Compound & System & Functional & Remark & Shortest bond from adsorbate Mo to surface Ru [Å] \\
\hline
MoO2Cl2 on an otherwise clean Ru(10-10) surface & molecular adsorption, coverage 1.09 nm⁻² & vdW-DF2 & at best metastable, as a reacted form is lower in r2SCAN+rVV10 & 2.62 \\